First-principles data

Calculations on the calcium hafnium sulfide CaHf7S12 [No. 12] with r²SCAN yield a shear modulus G of 43 GPa and a Young's modulus of 105 GPa. With r²SCAN, we obtain for the titanium gold carbide Ti3Au2C2 [No. 166] a shear modulus G of 78 GPa and a Young's modulus of 203 GPa. With r²SCAN, we obtain for Fe2Au3B [P21/m] a shear modulus G of 33 GPa and a Young's modulus of 93 GPa. With r2SCAN+rVV10, we obtain for Sc3Cs2O2N2 [No. 164] a shear modulus G of 11 GPa and a Young's modulus of 27 GPa.